- CH3-terminated Si(111) (one CH3 per top-layer Si), etch step (*Si)3Si(CH3) + HF(g) → (*Si)2SiF(CH3) + *SiH (HF breaking the Si-Si back bond), 1.15 nm² cell: r2SCAN+rVV10 outward dipole moment of the cell at the TS relative to the unreacted surface -0.27 e Å, partial atomic charge (Hirshfeld) of the reacting F in the transition structure -0.28 e, partial atomic charge (Hirshfeld) of the reacting H in the transition structure -0.04 e, outward supercell dipole with surface-bound products minus that of the starting surface -0.07 e Å
- α-cristobalite SiO2(101) surface with 4.9 single silanols/nm², etch step (*NH)(*O)2SiF + HF(g) + NH3(g) → (*NH)(*O)SiF2 + *OH + NH3(g) (HF breaking the Si-O back bond, with NH3 as the proton's relay; NH in place of one of the site's O neighbours), 1.63 nm² cell: r2SCAN+rVV10 shift in the out-of-plane dipole per cell relative to the pre-step surface (positive toward vacuum, after reaction and loss of any volatile product) -0.03 e Å